tetragonal Cd₂SnSiP₄ (I4̄), Sn-site Al
functional: a hydrogen-like model (on r2SCAN's band mass)
remark: a hydrogen-like estimate
acceptor level position above E_v: 0.03 eV
depth ΔE of the deepest defect level from the closer of E_c and E_v: 0.03 eV

orthorhombic GeS (Pnma), Tl on Ge's site
functional: a hydrogen-like model (on r2SCAN+rVV10's band mass)
remark: a hydrogen-like estimate
acceptor level position above E_v: 0.05 eV
depth ΔE of the deepest defect level from the closer of E_c and E_v: 0.05 eV

hexagonal WMo₃Se₈ (P6̄m2), W-site vanadium
functional: r2SCAN+rVV10, against HSE06's band edges
acceptor level position above E_v: 0.12 eV
depth ΔE of the deepest defect level from the closer of E_c and E_v: 0.12 eV

tetragonal BiGa₂S₄ (P4/nnc), Bi-site Cr
functional: r2SCAN, against HSE06's band edges
acceptor level position above E_v: 2.16 eV
depth ΔE of the deepest defect level from the closer of E_c and E_v: 1.14 eV

Cd2TeSe (P-4m2), C on Te's site
functional: r2SCAN+rVV10, against HSE06's band edges
acceptor level position above E_v: 0.54 eV
depth ΔE of the deepest defect level from the closer of E_c and E_v: 0.54 eV
defect luminescence band maximum: 0.44 eV
classical capture barrier height in the configuration coordinate diagram: 0.13 eV

CuCdAlS3 (Cm), Cr on Al's site
functional: r2SCAN, against HSE06's band edges
acceptor level position above E_v: 1.30 eV
depth ΔE of the deepest defect level from the closer of E_c and E_v: 0.63 eV
defect luminescence band maximum: 1.00 eV
classical capture barrier height in the configuration coordinate diagram: 0.84 eV

SnGeTe2 (Pm), interstitial Ge
functional: r2SCAN+rVV10, against HSE06's band edges
acceptor level position above E_v: 0.02 eV
depth ΔE of the deepest defect level from the closer of E_c and E_v: 0.02 eV

cubic In₃AlAs₄ (P4̄3m), In-site Mn
functional: r2SCAN+rVV10, against HSE06's band edges
acceptor level position above E_v: 0.30 eV
depth ΔE of the deepest defect level from the closer of E_c and E_v: 0.30 eV
defect luminescence band maximum: 0.58 eV
classical capture barrier height in the configuration coordinate diagram: 0.57 eV

monoclinic Cu₂ZnSiTe₂Se₂ (C2), Si-site Cr
functional: r2SCAN, against HSE06's band edges
acceptor level position above E_v: 0.83 eV
depth ΔE of the deepest defect level from the closer of E_c and E_v: 0.52 eV

Sc3RhO6 (R-3), interstitial O
functional: r2SCAN, against HSE06's band edges
acceptor level position above E_v: 1.17 eV
depth ΔE of the deepest defect level from the closer of E_c and E_v: 1.81 eV

3R-MoSe2 (R3m), Ta on Mo's site
functional: a hydrogen-like model (on r2SCAN+rVV10's band mass)
remark: a hydrogen-like estimate
acceptor level position above E_v: 0.08 eV
depth ΔE of the deepest defect level from the closer of E_c and E_v: 0.08 eV

MgZnSn2As4 (I-4), Mn on Sn's site
functional: r2SCAN+rVV10, against HSE06's band edges
acceptor level position above E_v: 0.39 eV
depth ΔE of the deepest defect level from the closer of E_c and E_v: 0.39 eV

hexagonal CaZnOS (P6₃mc), S-site Sb
functional: r2SCAN, against HSE06's band edges
acceptor level position above E_v: 1.70 eV
depth ΔE of the deepest defect level from the closer of E_c and E_v: 1.70 eV
defect luminescence band maximum: 1.71 eV
classical capture barrier height in the configuration coordinate diagram: 1.17 eV

Bi2O2Te (I4/mmm), Mg on Bi's site
functional: a hydrogen-like model (on r2SCAN's band mass)
remark: a hydrogen-like estimate
acceptor level position above E_v: 0.00 eV
depth ΔE of the deepest defect level from the closer of E_c and E_v: 0.00 eV

monoclinic Ag₂CdSiTeS₃ (Cm), Si-on-Te antisite
functional: r2SCAN, against HSE06's band edges
acceptor level position above E_v: 1.01 eV
depth ΔE of the deepest defect level from the closer of E_c and E_v: 0.48 eV
defect luminescence band maximum: 0.77 eV
classical capture barrier height in the configuration coordinate diagram: 0.63 eV

dehydroxylated pyrophyllite (Al₂Si₄O₁₁), Si-site As
functional: r2SCAN+rVV10, against HSE06's band edges
acceptor level position above E_v: 3.39 eV
depth ΔE of the deepest defect level from the closer of E_c and E_v: 2.72 eV

cubic Si(CN₂)₂ (Pn3̄m), F interstitial
functional: r2SCAN, against HSE06's band edges
acceptor level position above E_v: 2.50 eV
depth ΔE of the deepest defect level from the closer of E_c and E_v: 2.50 eV

orthorhombic MgCd₃Te₄ (Amm2), Mg-site Na
functional: r2SCAN+rVV10, against HSE06's band edges
acceptor level position above E_v: 0.17 eV
depth ΔE of the deepest defect level from the closer of E_c and E_v: 0.17 eV

tetragonal Ga₄SnSb₂Se (I4̄2m), Sb-site Ge
functional: a hydrogen-like model (on r2SCAN+rVV10's band mass)
remark: a hydrogen-like estimate
acceptor level position above E_v: 0.02 eV
depth ΔE of the deepest defect level from the closer of E_c and E_v: 0.02 eV

monoclinic AgCuIn₂Te₂Se₂ (C2), Cl interstitial
functional: r2SCAN+rVV10, against HSE06's band edges
acceptor level position above E_v: 0.54 eV
depth ΔE of the deepest defect level from the closer of E_c and E_v: 0.24 eV

rhombohedral Zn₃BeS₄ (R3m), S-site Sb
functional: r2SCAN, against HSE06's band edges
acceptor level position above E_v: 1.71 eV
depth ΔE of the deepest defect level from the closer of E_c and E_v: 1.71 eV

monoclinic Ga₃AsTe₂Se (Cm), Ga-site vanadium
functional: r2SCAN+rVV10, against HSE06's band edges
acceptor level position above E_v: 1.07 eV
depth ΔE of the deepest defect level from the closer of E_c and E_v: 0.32 eV

orthorhombic TiSn₇O₁₆ (Immm), interstitial O
functional: r2SCAN, against HSE06's band edges
acceptor level position above E_v: 3.10 eV
depth ΔE of the deepest defect level from the closer of E_c and E_v: 0.29 eV

orthorhombic Ag₂S₃ (Fdd2), S-site Ge
functional: r2SCAN+rVV10, against HSE06's band edges
acceptor level position above E_v: 0.79 eV
depth ΔE of the deepest defect level from the closer of E_c and E_v: 0.79 eV
defect luminescence band maximum: 0.71 eV
classical capture barrier height in the configuration coordinate diagram: 0.63 eV

cubic HgCd₃S₄ (P4̄3m), Cd-site Cu
functional: r2SCAN+rVV10, against HSE06's band edges
acceptor level position above E_v: 0.84 eV
depth ΔE of the deepest defect level from the closer of E_c and E_v: 0.83 eV
defect luminescence band maximum: 0.62 eV
classical capture barrier height in the configuration coordinate diagram: 0.45 eV

MgZrO3 (R3c), Y on Zr's site
functional: r2SCAN, against HSE06's band edges
acceptor level position above E_v: 1.26 eV
depth ΔE of the deepest defect level from the closer of E_c and E_v: 1.26 eV

tetragonal MgHfN₂ (I4₁/amd), Hf-site Co
functional: r2SCAN, against HSE06's band edges
acceptor level position above E_v: 0.56 eV
depth ΔE of the deepest defect level from the closer of E_c and E_v: 0.56 eV

orthorhombic CdZn₄Se₄S (Imm2), Cd-site Ag
functional: r2SCAN, against HSE06's band edges
acceptor level position above E_v: 0.62 eV
depth ΔE of the deepest defect level from the closer of E_c and E_v: 0.62 eV

triclinic Cu₂InAlSeS₃ (P1), In-site Li
functional: r2SCAN, against HSE06's band edges
acceptor level position above E_v: 0.05 eV
depth ΔE of the deepest defect level from the closer of E_c and E_v: 0.43 eV

Cu2GeO3 (Cc), interstitial Cl
functional: r2SCAN, against HSE06's band edges
acceptor level position above E_v: 0.54 eV
depth ΔE of the deepest defect level from the closer of E_c and E_v: 0.54 eV

tetragonal AgCd₂AlTe₄ (I4̄2m), Te-site As
functional: r2SCAN+rVV10, against HSE06's band edges
acceptor level position above E_v: 0.47 eV
depth ΔE of the deepest defect level from the closer of E_c and E_v: 0.47 eV

monoclinic InAl₂As₃ (Cc), In-site Co
functional: r2SCAN+rVV10, against HSE06's band edges
acceptor level position above E_v: 0.19 eV
depth ΔE of the deepest defect level from the closer of E_c and E_v: 0.19 eV